Simulation summary

According to r2SCAN+rVV10, tetragonal KAgSe in P4/nmm, no. 129 has an E$_{form}$ of -0.80 eV atom⁻¹.
At the r2SCAN+rVV10 level, orthorhombic OsAsP in Pmn2$_1$, no. 31 shows an E$_{form}$ of -0.45 eV atom⁻¹.
At the r2SCAN+rVV10 level, tetragonal Cs$_2$CaSiTe$_4$ in I$\bar{4}$2m, no. 121 shows an E$_{form}$ of -1.06 eV atom⁻¹.
At the r2SCAN+rVV10 level, rhombohedral Co$_3$NbO$_6$ in R3, no. 146 shows an E$_{form}$ of -1.79 eV atom⁻¹.
According to DFT (r2SCAN), diopside (calcium magnesium metasilicate) in C2/c, no. 15 has an E$_{form}$ of -3.19 eV atom⁻¹. In the lab, it shows a formation enthalpy of -3201.5 kJ/mol (diopside, 298 K).
At the DFT (r2SCAN) level, LiYRuH6 in F-43m shows an E$_{form}$ of -0.62 eV atom⁻¹.
At the DFT (r2SCAN) level, hexagonal Ra$_3$Pd$_2$PtHg$_3$ in P$\bar{6}$2m, no. 189 shows an E$_{form}$ of -0.53 eV atom⁻¹.
At the DFT (r2SCAN) level, hexagonal ZrNi$_3$ in P6$_3$/mmc, no. 194 shows an E$_{form}$ of -0.44 eV atom⁻¹.
According to DFT (r2SCAN), tetragonal NaLaNi$_3$As$_3$O in P4/nmm, no. 129 has an E$_{form}$ of -1.13 eV atom⁻¹.
According to DFT (r2SCAN), Ca3NiN in Pm-3m has an E$_{form}$ of -0.36 eV atom⁻¹.
According to DFT (r2SCAN), trigonal CsRb$_2$Cl$_3$ in P$\bar{3}$m1, no. 164 has an E$_{form}$ of -2.21 eV atom⁻¹.
At the r2SCAN+rVV10 level, ScZrTc in I4mm shows an E$_{form}$ of -0.24 eV atom⁻¹.
According to DFT (r2SCAN), rhombohedral Cu$_3$Se$_8$ in R$\bar{3}$, no. 148 has an E$_{form}$ of -0.04 eV atom⁻¹.
According to DFT (r2SCAN), orthorhombic WOsSi in Pnma, no. 62 has an E$_{form}$ of -0.16 eV atom⁻¹.
At the DFT (r2SCAN) level, rhombohedral CsYS$_2$ in R$\bar{3}$m, no. 166 shows an E$_{form}$ of -2.14 eV atom⁻¹.
At the r2SCAN+rVV10 level, tetragonal H1 K1 Sb2 Ti2 in P4/mmm, no. 123 shows an E$_{form}$ of -0.55 eV atom⁻¹.
At the r2SCAN+rVV10 level, Cs3LiAg2Te3 in Cmcm shows an E$_{form}$ of -0.92 eV atom⁻¹.
According to DFT (r2SCAN), orthorhombic AgBa$_2$O$_3$ in Immm, no. 71 has an E$_{form}$ of -2.05 eV atom⁻¹.
At the r2SCAN+rVV10 level, (H3O)H2OF in P21/m shows an E$_{form}$ of -1.23 eV atom⁻¹.
According to r2SCAN+rVV10, cubic K3Bi in Fm-3m has an E$_{form}$ of -0.51 eV atom⁻¹. In the lab, K3Bi (Na3Bi type, P63/mmc) shows a formation enthalpy of -54.1 kcal/mol (298 K).
At the DFT-PBE level, tetragonal KMg$_2$Au$_4$ in I4/mmm, no. 139 shows an E$_{form}$ of -0.38 eV atom⁻¹.
According to DFT (r2SCAN), trigonal Li$_5$Pt$_3$Sb$_3$ in P3m1, no. 156 has an E$_{form}$ of -0.66 eV atom⁻¹.
According to r2SCAN+rVV10, hexagonal Lu$_2$GeC in P6$_3$/mmc, no. 194 has an E$_{form}$ of -0.69 eV atom⁻¹.
At the DFT-PBEsol level, tetragonal MgRhGeH in P4/nmm, no. 129 shows an E$_{form}$ of -0.30 eV atom⁻¹.